Computed values

Formula  Space group  System  Method  Remark  WF [eV]  experiment
L12 PtAu3  Pm-3m  (111) surface, 9.3 Å film  PBEsol  -  5.5  -
TiSe  Pnma  (001) surface, 12.5 Å film  PBE  -  4.0  -
Au-Cu-Sn compound Au5CuSn6  P-3m1  (10-10) face, thickness t = 11.2 Å  PBEsol  -  4.4  -
HfSn2STe3Se2  -  sheet  PBE  doubtful  5.1  -
quaternary Heusler VFeCoAl  F-43m  (110) surface, 8.0 Å film  r2SCAN  doubtful  4.8  -
Rh-Cu-Al compound RhCuAl4  I422  (100) face, thickness t = 5.9 Å  PBE  -  4.3  -
Ru  Fm-3m  (111) surface, 13.0 Å film  PBEsol  -  5.1  Ru (hexagonal close packed, P63/mmc): work function 4.71 eV
HfZr2S6  -  neutral S vacancy (next to 1 Hf and 2 Zr) in a sheet, 27-atom cell  r2SCAN  -  5.1  -
CaPd2As2 (calcium palladium arsenide)  -  film, in (100) orientation,, thickness t ≈ 9 Å (ordered-cell indices), P substitution at the outermost As sites  LDA  -  4.3  -
Nb-Mn compound Nb2Mn  -  film, in (0001) orientation,, ≈11-Å-thick layer, film plane {111} in the underlying cubic frame, outermost Nb exchanged for Ti  PBE  -  3.2  -
MnP-type PdSi  Pnma  (010) face, thickness t = 5.2 Å  PBE  -  4.6  -
PdNiGeSi  P21/m  (010) face, thickness t = 5.1 Å  LDA  -  4.7  -
Pd-Cu compound Pd5Cu2  C2/m  (100) face, thickness t = 16.4 Å  PBE  -  4.9  -
TaTe4  P4/mcc  (110) surface, 18.8 Å film  PBEsol  -  4.0  -
Nb2S5 (niobium sulfide)  Pmmn  (010) face, thickness t = 22.6 Å  r2SCAN  -  5.6  -
face-centered cubic Yb  -  (001) face, thickness t = 5.4 Å  LAK  doubtful  2.5  Yb (Fm-3m): work function 2.6 eV
NiSi (nickel silicide)  Pmmn  (010) face, thickness t = 11.4 Å  BLYP  -  4.2  NiSi (Pnma): work function 4.84 eV (approximate value)
Mo  -  film, in (001) orientation,, ~11 Å thick  r2SCAN  -  3.8  -
C16 Zr2Ni  I4/mcm  (101) face, thickness t = 4.1 Å  PW91  -  2.9  -
Ta3Ge4Si2  C2  (001) face, thickness t = 6.7 Å  PBEsol  -  4.4  -
TiNbGe2Si2  C2  (100) face, thickness t = 8.5 Å  PBE  -  4.1  -
NbMoS4  -  sheet, under -1% of biaxial strain in its plane  rSCAN  -  6.2  -
Cd-In compound CdIn  P4/nmm  (110) face, thickness t = 6.7 Å  PW91  -  3.8  -
As2Se3  -  I_{Se} (site 1 of 3) in a sheet, 5.56% I-doped  PBEsol  doubtful  4.4  -
MoCo  P4/mmm  (101) surface, 17.0 Å film  PBEsol  -  5.1  -
beta-Sn3N4  P63/m  (0001) face, thickness t = 5.2 Å  PBE+D3(BJ)  -  5.5  -
C54 TiSi2  Fddd  (010) face, thickness t = 6.2 Å  PBE  -  4.7  TiSi2 (Fddd): work function 4 eV (approximate mid-value of reported values)
ordered Ti0.5Zr0.5  Pmmn  (100) face, thickness t = 10.7 Å  PBE  -  2.6  -
Ba-Al compound BaAl4  I4/mmm  (100) face, thickness t = 6.8 Å  r2SCAN  -  3.6  -
half-Heusler TaFeSb  F-43m  (110) face, thickness t = 4.2 Å  PBEsol  -  4.3  -
RuCoNiGe6 (ruthenium cobalt nickel germanide)  Imm2  (110) face, thickness t = 9.8 Å  r²SCAN+rVV10  -  4.9  -
PtPdSi2 (platinum palladium silicide)  P21/m  (010) face, thickness t = 3.6 Å  PBE  -  5.0  -